[DFT-HSE06] monoclinic KBeH3 in P2_1/c: theoretical lowest direct bandgap = 5.48 eV, theoretical E_g (with SOC) = 5.31 eV
[r2SCAN shifted to the HSE06 gap] trigonal Cs2TmLuO4 in P-3m1: long-wavelength limit of the optical refractive index n_∞ = 1.93, ε_∞ = 3.72, optical constant n at 589 nm = 1.96, long-wavelength Δn = 0.042, birefringence value (Δn) at λ = 589 nm = 0.041, Abbe's number = 39
[DFT-r2SCAN] pseudo-orthorhombic CaAl2Si2O8: nearest-neighbour bond length d(Si–O) = 1.60 angstrom, nearest-neighbour bond length d(Al–O) = 1.72 angstrom, nearest-neighbour bond length d(Ca–O) = 2.36 angstrom
[DFT-r2SCAN] monoclinic K2Cu2HfSe4 in C2/m: ΔE(VB1–VB2) = 0.38 eV
[DFT-r2SCAN] Sr5Ga5Si in P-6m2: avg. Bader charge (Sr) = 1.26 e, avg. Bader charge (Ga) = -0.78 e, avg. Bader charge (Si) = -2.40 e
[DFT-HSE06] rhombohedral Rb4KF6 in R-3c: theoretical E_g = 0.00 eV
[DFT-r2SCAN] trigonal InAlF6 in P-31c: abs(C_Q) for Al = 0.630 MHz, highest ν_NQR(Al) = 0.189 MHz, V_zz(F) = 11.6 ×10²¹ V/m², (V_xx − V_yy)/V_zz at the F site = 0.28
[DFT-r2SCAN] tetragonal FeCo3 in I4/mmm: saturation magnetization = 2.14 T, spin polarisation at the Fermi level = -57 %
[DFT-r2SCAN] monoclinic Ba2CoN2 in C2/m: V_zz(Co) = -3.41 ×10²¹ V/m², (V_xx − V_yy)/V_zz at the Co site = 0.49, abs(C_Q) for Co = 34.7 MHz, highest ν_NQR(Co) = 7.24 MHz
[r2SCAN+rVV10] rhombohedral Rb3Na3MgI8 in R-3m: V_zz(Rb) = -3.31 ×10²¹ V/m², (V_xx − V_yy)/V_zz at the Rb site = 0.07, abs(C_Q) for Rb = 10.7 MHz, highest ν_NQR(Rb) = 5.35 MHz, V_zz(Na) = 0.20 ×10²¹ V/m², (V_xx − V_yy)/V_zz at the Na site = 0.25
[DFT-r2SCAN] Li4Pt2CdZn in P-4m2: electronic DOS at the Fermi energy = 0.26 per eV per atom
[DFT-r2SCAN] trigonal CaLaPt2Ga2 in P-3m1: average volume of calcium atoms by Bader partitioning = 13.2 Å^3, average volume of lanthanum atoms by Bader partitioning = 21.5 Å^3, average volume of platinum atoms by Bader partitioning = 29.4 Å^3, average volume of gallium atoms by Bader partitioning = 18.5 Å^3
[r2SCAN+rVV10] monoclinic Na8I3Br4 in C2/m: electronic DOS at the Fermi energy = 0.070 per eV per atom
[DFT-r2SCAN] monoclinic BiScO4 in P2/c: Pugh ratio (K/G) = 2.19, longitudinal sound velocity v_L = 5.90 km/s, shear sound velocity = 3.14 km/s, Debye-averaged speed of sound = 3.51 km/s, Debye characteristic temperature = 449 K, amorphous limit of the lattice thermal conductivity = 1.3 W/mK
[r2SCAN+U] monoclinic K2LiMn(CO3)(PO4) in P2_1/m: volume per atom = 13.9 Å³/atom
[DFT-r2SCAN] tetragonal Ti2MoRu in P4/mmm: volume-normalised absorption cross-section of a small spherical particle in water over 400–700 nm = 9.6 μm²/μm³, volume-normalised absorption cross-section of a small spherical particle in water over 700–1350 nm = 5.6 μm²/μm³
[DFT-r2SCAN] monoclinic YbIrF7 in P2_1: absolute difference between majority- and minority-spin VBM energies = 0.35 eV, opposite-spin CBM relative to the overall CBM = 2.76 eV
[DFT-r2SCAN] monoclinic SrY2RhO6 in P2_1/c: V_zz(Y) = -10.5 ×10²¹ V/m², (V_xx − V_yy)/V_zz at the Y site = 0.80, V_zz(Sr) = -13.3 ×10²¹ V/m², (V_xx − V_yy)/V_zz at the Sr site = 0.59, abs(C_Q) for Sr = 98.2 MHz, highest ν_NQR(Sr) = 15.9 MHz
[r2SCAN shifted to the HSE06 gap+SOC] triclinic NaAt·2H2O in P-1: threshold energy for direct absorption of 1 per micrometer = 3.41 eV, theoretical offset of the absorption onset above the band gap = 0.08 eV, threshold energy for direct absorption of 10 per micrometer = 4.36 eV, α at 589 nm (direct transitions only) = 0.00 per μm, limiting efficiency of a 0.5-micrometre-thick solar cell based on the direct absorption spectrum = 1.7 %
[r2SCAN+rVV10] monoclinic KTa2Te4 in C2/m: electron occupation of the 3p subshell per potassium atom = 6.0, DOS-weighted average of E − E_F over occupied K 3p states = -14.73 eV, electron occupation of the 5d subshell per tantalum atom = 4.1, DOS-weighted average of E − E_F over occupied Ta 5d states = -2.09 eV, electron occupation of the 5s subshell per tellurium atom = 1.8, DOS-weighted average of E − E_F over occupied Te 5s states = -11.17 eV
[DFT-r2SCAN] SrRhPdGa2 in I-4m2: lightness in the CIE L*a*b* color space = 82, a* coordinate in CIELAB color space = -1, b* coordinate in CIELAB colour space = 11, metric chroma C*_ab = 11
[r2SCAN+rVV10] tetragonal MgSnBi2 in I-42d: compression modulus = 36 GPa
[DFT-r2SCAN] cubic Nb6GaGe in Pm-3: ε″ (interband, 3 eV) = 22, ε″ (interband, 5 eV) = 10
[r2SCAN+rVV10] monoclinic Tl2PrSmS4 in P2/m: avg. Bader charge (Tl) = 0.61 e, avg. Bader charge (Pr) = 1.95 e, avg. Bader charge (Sm) = 1.94 e, avg. Bader charge (S) = -1.28 e